Calculated properties

Compound  Space group  Case  Method  Result  experiment
InAl3O6  R3  Si substituting for Al (site 2 of 3), 1 in 12  GGA-PBEsol  unit cell dimension a 4.981 Å; unit-cell parameter c 13.23 Å; doped-site bond distance d$_{avg}$, averaged over the 6 nearest neighbours 1.842 Å; per-atom volume change ΔV/V$_0$ 0.079 %  -
hexagonal ordered CuTe$_{0.5}$Se$_{0.5}$(11$\bar{2}$0) slab  P$\bar{6}$m2  slab thickness = 10.1 Å  LDA  work function 5.30 eV  -
B1 CsF(110) slab  -  slab thickness = 10.5 Å  HSE06@PBE  calculated bandgap energy 6.13 eV  bulk CsF (rock salt, Fm-3m): band gap 9.8 eV (mostly low-temperature values)
rock-salt PbTe(001) slab  -  slab thickness = 12.9 Å  PET-OMat-S (machine-learned potential)  specific surface energy 0.10 J/m^2  -
monoclinic TaNbSe$_3$(010) slab  P2$_1$/m  slab thickness = 6.9 Å  r²SCAN  work function 4.92 eV  -
rhombohedral ordered Cd$_{0.5}$Zn$_{0.5}$SnO$_3$  R3  Sn-site Al (site 1 of 2), 1 in every 8 substituted  AM05  net spin magnetization integrated over the cell 1 μB; largest local magnetic moment (spin contribution) 0.100 μB  -
In2SbI  P63mc  sheet, 1 layer  r²SCAN+D3(BJ)  heat of formation -0.17 eV/atom  -
tetragonal ordered Mg$_{0.2}$Hg$_{0.8}$Te  I$\bar{4}$m2  -  PET-OMAD-S (machine-learned potential)  atomic volume 34.4 Å³ per atom  -
trigonal ordered InAs$_{0.5}$Sb$_{0.5}$(11$\bar{2}$0) slab  P3m1  slab thickness = 8.9 Å  AM05  ionization potential 4.85 eV  -
orthorhombic CsFeS$_2$  Imm2  S-site N (6-fold site), 1 in every 16 substituted  PET-OMat-S (machine-learned potential)  substitution energy 1.00 eV  -
orthorhombic In$_3$PSb$_2$(010) slab  Imm2  slab thickness = 20.1 Å  HSEsol  electron affinity (EA) 4.19 eV  -
monoclinic ordered InSe$_{0.75}$S$_{0.25}$  Pm  -  PBE+D3(BJ)  unit cell dimension a 6.922 Å; b 3.998 Å; unit-cell parameter c 8.565 Å; density ρ 5.296 g/cm^3; mean distance to the closest neighbouring atom 2.614 Å; angle between the a and c axes of the conventional cell 105.6 degrees  -